Computed values

1. Au2SiSb5Se6 in Cm, far pair: hybrid DFT (HSE06) DOS within ~0.4 eV of EF 0.254 states/eV per atom
2. WInO4 in P2_1/c, S atom occupying an O lattice site (2-fold site), 1 out of 16: r2SCAN+D3(BJ)-ATM DOS within ~0.4 eV of EF 0.338 states/eV per atom
3. Ni in Fm-3m, W substituting for Ni, 1 in 27: BEEF-vdW (remark: doubtful) DOS within ~0.4 eV of EF 1.475 states/eV per atom, total magnetization of the cell 11.93 Bohr magnetons
4. Fe3PdPt3Ni2 in Cm: DFT (PBEsol) DOS within ~0.4 eV of EF 0.958 states/eV per atom, spin polarization around the Fermi energy -34.90 %, maximum local spin moment 2.983 Bohr magnetons, Fe3Pt4Ni2–Fe3Pd4Ni2 mixing energy (C2/m endmembers as reference) 2.403 meV atom⁻¹
5. Y3Tl in R-3m, In substituting for Tl, under +0.75% of biaxial strain in the (111) plane, 1 in 9: SOGGA DOS within ~0.4 eV of EF 1.216 states/eV per atom
6. CaZn in Cmcm, neutral Ca-site vacancy, 24-atom supercell: DFT (PBEsol) DOS within ~0.4 eV of EF 0.771 states/eV per atom
7. AlB2-type ZrB2 in P6/mmm: HSEsol DOS within ~0.4 eV of EF 0.088 states/eV per atom
8. UCo3 in C2/m, Ni atom occupying a Co lattice site (site 1 of 3), 1 out of 27: hybrid DFT (HSE06) DOS within ~0.4 eV of EF 0.732 states/eV per atom
9. Ti2WNi in Fm-3m, neutral antisite Ni on the W sublattice, 32-atom supercell: SG4 DOS within ~0.4 eV of EF 0.804 states/eV per atom
10. Cr23C6 in Fm-3m, Ge atom occupying a Cr lattice site (12-fold site), 1 out of 23: DFT-LDA DOS within ~0.4 eV of EF 0.788 states/eV per atom
11. Hf3Zr3C2P2 in Cm: r2SCAN+SOC DOS within ~0.4 eV of EF 0.378 states/eV per atom
12. Co2HfSi2 in I4/mmm, Li atom occupying a Hf lattice site, 1 out of 5: r2SCAN+SOC DOS within ~0.4 eV of EF 0.432 states/eV per atom
13. hexagonal FeGe in P6/mmm: HISS DOS within ~0.4 eV of EF 0.267 states/eV per atom, spin polarization around the Fermi energy 10.61 %, maximum local spin moment 2.733 Bohr magnetons; vs measured: ordered moment 1.67 μB (hexagonal, for Fe, 4.2 K)
14. WAl5 in P6322, Mn substituting for W, 1 in 6: DFT (PBEsol) DOS within ~0.4 eV of EF 0.221 states/eV per atom
15. Ag2Cu2Pd in Amm2: DFT (PBEsol) DOS within ~0.4 eV of EF 0.297 states/eV per atom, Ag2Cu3–Ag2Pd3 mixing energy (I4/mmm endmembers as reference) -50.80 meV atom⁻¹
16. LaMn2Rh3 in P6/mmm, neutral antisite La on the Mn sublattice, 36-atom supercell: DFT (PBEsol) DOS within ~0.4 eV of EF 0.755 states/eV per atom, spin polarization around the Fermi energy 9.76 %, total magnetization of the cell 37.1 Bohr magnetons, maximum local spin moment 3.157 Bohr magnetons
17. V3Ni4Si4 in Immm: hybrid DFT (HSE06) (remark: doubtful: a missing or small moment may come from starting with too little spin, or none) DOS within ~0.4 eV of EF 0.502 states/eV per atom
18. FeRh4ZnIn2 in P4/mmm, Sn atom occupying an In lattice site (site 1 of 2), 12.5% Sn doping: SOGGA DOS within ~0.4 eV of EF 0.554 states/eV per atom, spin polarization around the Fermi energy -53.41 %, total magnetization of the cell 17.39 Bohr magnetons, maximum local spin moment 3.238 Bohr magnetons
19. PtPd4Ni4 in I4/mmm: DFT (r2SCAN) DOS within ~0.4 eV of EF 1.067 states/eV per atom, spin polarization around the Fermi energy -72.06 %, maximum local spin moment 1.006 Bohr magnetons
20. La3Pt4Ge4 in Immm, neutral interstitial La, 33-atom supercell: DFT (r2SCAN) DOS within ~0.4 eV of EF 0.520 states/eV per atom
21. VW5Mo6 in Immm, Pb substituting for Mo (next to 2 V and 6 W), 1 in 12: hybrid DFT (HSE06) DOS within ~0.4 eV of EF 0.404 states/eV per atom
22. Sr3PdP4 in Immm: hybrid DFT (HSE06) DOS within ~0.4 eV of EF 0.116 states/eV per atom
23. Ti4N3 in I4/mmm: r2SCAN+rVV10 DOS within ~0.4 eV of EF 0.523 states/eV per atom
24. shandite-type Pd3Pb2Se2: r2SCAN+rVV10 DOS within ~0.4 eV of EF 0.357 states/eV per atom
25. hcp Ag in P63/mmc, Ta substituting for Ag, 1 in 36: DFT-LDA DOS within ~0.4 eV of EF 0.371 states/eV per atom
26. Hf2CrIn in P4/mmm: hybrid DFT (HSE06) DOS within ~0.4 eV of EF 0.413 states/eV per atom
27. Nb3W2Mo2 in Fmmm: HISS DOS within ~0.4 eV of EF 0.532 states/eV per atom
28. Mn5NiCo4 in P4/mmm: DFT (PBEsol) DOS within ~0.4 eV of EF 0.876 states/eV per atom, spin polarization around the Fermi energy 57.16 %, maximum local spin moment 3.146 Bohr magnetons
29. Hf3CN2 in P-1, neutral Hf-site vacancy (site 1 of 4), 24-atom supercell: optB88-vdW DOS within ~0.4 eV of EF 0.175 states/eV per atom
30. AgCu5Zn4 in P4/mmm: r2SCAN+D3(BJ)-ATM (remark: doubtful) DOS within ~0.4 eV of EF 0.225 states/eV per atom
31. ordered MoGe0.75Si1.25 in P4mm, neutral Si-site vacancy (site 5 of 5), 48-atom supercell: HSEsol DOS within ~0.4 eV of EF 0.208 states/eV per atom
32. Ag7Cu2 in R-3, Cd atom occupying a Cu lattice site, 1 out of 8: DFT (PBEsol) (remark: doubtful) DOS within ~0.4 eV of EF 0.240 states/eV per atom